{"formula": "PtNi2Si3", "sg": "No. 160", "case": "substitutional Al on the Si site (site 1 of 3), 1/12 substitution", "xc": "v2-sregTM", "density of states within about 0.4 eV of the Fermi level [states/eV per atom]": 0.401}